Computed values

Crystal; Case; Theory; Remark; Uncorrected oxygen removal energy at the stoichiometric interface with respect to O2 at 0 K [eV per O removed]
a shorted capacitor of polar (Pca21) HfO2 (001) between Ti-ended TiN(111) electrodes; 8 cation planes thick, rock-salt TiN strained to fit the film, abrupt single-domain model, polarization counted from cubic fluorite, with 1/2 O removed for each outermost cation at its top interface, polarized toward the top interface; PBEsol on r2SCAN+rVV10 geometries; "not checked against measurements; includes any change in the interface's reconstruction"; 5.23
a shorted capacitor of polar (Pca21) HfO2 (001) between W(110) electrodes; 8 cation planes thick, bcc W strained to fit the film, abrupt single-domain model, polarization counted from cubic fluorite, with 1 O removed for each outermost cation at its top interface, polarized away from the top interface; r2SCAN+rVV10; "not checked against measurements; includes any change in the interface's reconstruction"; 4.50
zero-bias MIM junction of FE ZrO2(001) (Pca2_1) with W(110) on both sides; 8 cation planes thick, bcc W strained to fit the film, abrupt single-domain model, polarization counted from cubic fluorite, with 1/2 O removed for each outermost cation at its top interface, polarized away from the top interface; RPBE on r2SCAN+rVV10 geometries; "not checked against measurements; includes any change in the interface's reconstruction"; 3.51
MFM capacitor at V = 0 (film: Pca21 Hf0.5Zr0.5O2 (001), both electrodes: IrO2 (100) with O termination); 8 cation planes thick, ordered alloy, rutile IrO2 strained to fit the film, abrupt single-domain model, polarization counted from cubic fluorite, with 1 O removed for each outermost cation at its top interface, polarized away from the top interface; LDA on r2SCAN+rVV10 geometries; "not checked against measurements; an electrode reconstructed; the reference film became distorted at an interface; includes any change in the interface's reconstruction"; 3.43